First-principles data

Compound; Symmetry; Case; Theory; Remark; Result
Ba₂Cu₃AgO₄; C2/m; -; HSE06; -; softest optical mode frequency at q = 0 (negative if unstable) 41.32 cm⁻¹
Sc2MnAuC; P4/mmm; at 4 GPa; r²SCAN; not the ground state; softest optical mode frequency at q = 0 (negative if unstable) 80.31 cm⁻¹
Cd2PbSe2S2; Fmm2; -; r²SCAN; -; softest optical mode frequency at q = 0 (negative if unstable) 53.24 cm⁻¹
NiCu₅; P2/m; -; PET-OMat-S (machine-learned potential); -; softest optical mode frequency at q = 0 (negative if unstable) 102.7 cm⁻¹
ordered Mg₀.₂₅Zn₀.₇₅S; Pm; -; r²SCAN; -; "softest optical mode frequency at q = 0 (negative if unstable) 69.20 cm⁻¹; orientationally averaged electronic relative permittivity ε_r,∞ 4.942; static refractive index n(0) averaged over directions 2.223"
Nb₄ZnAlN₂; P6̄m2; -; PET-OMat-S (machine-learned potential); doubtful: it relaxed to a cell whose proportions differ from the given one's by over 8%; softest optical mode frequency at q = 0 (negative if unstable) 72.18 cm⁻¹
VPd₇; I4/mmm; [110] axis strained by +2%, remaining dimensions unchanged; MEAM (force field); -; softest optical mode frequency at q = 0 (negative if unstable) 94.44 cm⁻¹
RbNa2P; Pmmn; on the lattice of CsNa2P; PBEsol; -; softest optical mode frequency at q = 0 (negative if unstable) 45.56 cm⁻¹